At the vdW-DF-cx level, Al2MgH8 (C2) (spin polarization neglected) shows a crystal density of 1.34 g/cc. Experiment gives Al2MgH8 (P-3m1) a density of 1.1 g/cm³.

At the r2SCAN+D4 level, SiPH4I3 (P1) shows a crystal density of 3.48 g/cc and a decomposition energy (negative if stable) of 99 meV per atom.